Simulation summary

Crystal	System	Functional	Remark	Integrated IR absorption intensity per cell, polarised along the surface normal [km/mol]
α-cristobalite SiO2(101) with 4.9 single silanols per nm²	band of the bend of OH bonded to Si (mixed with the Si-O stretch of OH bonded to Si; the lower in wavenumber of 2 such; one mode per cell) at the reacting site after the step O-HfCl3* + H2O2 → O-HfCl2(OOH)* + HCl (earlier: HfCl4 binds at O-H and loses Cl as HCl), 1.6 nm² cell	rev-vdW-DF2	not checked against measurements; the product may have lower forms	55